## SnCdN2 (#160)
DFT (PBE) results
mean density of states in a window of roughly ±0.2 eV centred on EF: 0.152 states/eV per atom
mean carrier speed at the Fermi energy: 1.920 10⁵ m/s

## VTa2C3 (#164), ε_[0001] = -1.6%, uniaxial
DFT (PBEsol) results
mean density of states in a window of roughly ±0.2 eV centred on EF: 0.407 states/eV per atom

## Nb4HfN5 (#139), at a pressure of 12 GPa
DFT (PBEsol) results
mean density of states in a window of roughly ±0.2 eV centred on EF: 0.365 states/eV per atom

## HFeSe2 (#58), under biaxial strain of +2% in the (001) plane
DFT (PBE) results
mean density of states in a window of roughly ±0.2 eV centred on EF: 0.547 states/eV per atom
spin polarization ratio near the Fermi energy: -23.95 %
highest spin magnetic moment among all atomic sites: 0.966 μB
total energy per atom referenced to zero strain: 6.288 meV atom⁻¹
average of the two in-plane principal stresses (tension taken as positive): 3.022 GPa

## Mo2WNbTa2 (#35), under biaxial strain of +1% in the (100) plane
DFT (PBE) results
mean density of states in a window of roughly ±0.2 eV centred on EF: 0.698 states/eV per atom

## AgCo (#187), ε_[11-20] = -2.4%, uniaxial
DFT (PBEsol) results
mean density of states in a window of roughly ±0.2 eV centred on EF: 1.141 states/eV per atom
mean carrier speed at the Fermi energy: 2.942 10⁵ m/s
spin polarization ratio near the Fermi energy: -73.75 %
highest spin magnetic moment among all atomic sites: 1.755 μB

## orthorhombic NiGe (Pnma), +3.38% shear strain between [001] and [010]
DFT-LDA results
remark: doubtful: the k-mesh, or the interpolation on it, may be too coarse
mean density of states in a window of roughly ±0.2 eV centred on EF: 0.281 states/eV per atom

## simple cubic Sb, at a pressure of 4.5 GPa
DFT (PBEsol) results
mean density of states in a window of roughly ±0.2 eV centred on EF: 0.462 states/eV per atom
mean carrier speed at the Fermi energy: 16.20 10⁵ m/s

## AgW6 (#69), biaxially strained by +1.6% in the (100) plane, cell otherwise fixed
DFT (PBEsol) results
mean density of states in a window of roughly ±0.2 eV centred on EF: 0.539 states/eV per atom
average of the two in-plane principal stresses (tension taken as positive): 8.765 GPa

## Ru2RbGe2 (#70), under biaxial strain of +2% in the (100) plane
DFT (PBE) results
remark: doubtful
mean density of states in a window of roughly ±0.2 eV centred on EF: 0.547 states/eV per atom

## InN (#187)
AM05 results
mean density of states in a window of roughly ±0.2 eV centred on EF: 0.200 states/eV per atom
mean carrier speed at the Fermi energy: 3.999 10⁵ m/s
ΔE relative to the WZ phase: 543.5 meV atom⁻¹

## NiSi (Pmmn)
DFT (PBEsol) results
mean density of states in a window of roughly ±0.2 eV centred on EF: 0.286 states/eV per atom
mean carrier speed at the Fermi energy: 5.741 10⁵ m/s

## Si2CGe (#156), under biaxial strain of +1% in the (0001) plane
PW91 results
mean density of states in a window of roughly ±0.2 eV centred on EF: 0.127 states/eV per atom

## ReTaS3Se (#156)
PBE+D3(BJ) results
mean density of states in a window of roughly ±0.2 eV centred on EF: 0.675 states/eV per atom
spin polarization ratio near the Fermi energy: 19.10 %
highest spin magnetic moment among all atomic sites: 0.329 μB

## PtSc2Li (#225)
DFT (PBEsol) results
mean density of states in a window of roughly ±0.2 eV centred on EF: 0.719 states/eV per atom
mean carrier speed at the Fermi energy: 2.328 10⁵ m/s

## Mn2SbCl (#156)
DFT (PBEsol) results
remark: doubtful: the cell's symmetry or starting geometry may have kept it from a lower structure
mean density of states in a window of roughly ±0.2 eV centred on EF: 0.515 states/eV per atom
mean carrier speed at the Fermi energy: 2.686 10⁵ m/s
spin polarization ratio near the Fermi energy: -52.17 %
highest spin magnetic moment among all atomic sites: 4.193 μB

## Mo4Ta3Ti (#35), under biaxial strain of -0.5% in the (010) plane
DFT (PBEsol) results
mean density of states in a window of roughly ±0.2 eV centred on EF: 0.911 states/eV per atom
total energy per atom referenced to zero strain: 0.795 meV atom⁻¹
average of the two in-plane principal stresses (tension taken as positive): -1.472 GPa

## HfN (#216)
TPSS results
mean density of states in a window of roughly ±0.2 eV centred on EF: 0.315 states/eV per atom

## TaTiGe4 (#22), under biaxial strain of +1% in the (100) plane
DFT (PBE) results
mean density of states in a window of roughly ±0.2 eV centred on EF: 0.358 states/eV per atom
total energy per atom referenced to zero strain: 2.824 meV atom⁻¹
average of the two in-plane principal stresses (tension taken as positive): 2.870 GPa

## GaNbSe4 (P2/m)
r²SCAN+rVV10 results
mean density of states in a window of roughly ±0.2 eV centred on EF: 0.291 states/eV per atom

## ScGe2InTe5 (P3m1)
DFT (PBE) results
mean density of states in a window of roughly ±0.2 eV centred on EF: 0.415 states/eV per atom

## Ag2NiSn (F-43m), -1% uniaxial strain along [001]
LAK results
mean density of states in a window of roughly ±0.2 eV centred on EF: 0.377 states/eV per atom
mean carrier speed at the Fermi energy: 8.930 10⁵ m/s

## CoNiGeSi (Pmc21), +5.4% shear strain between [001] and [100]
DFT (PBEsol) results
mean density of states in a window of roughly ±0.2 eV centred on EF: 0.350 states/eV per atom

## TiMoCo (Ima2)
RPBE results
mean density of states in a window of roughly ±0.2 eV centred on EF: 1.034 states/eV per atom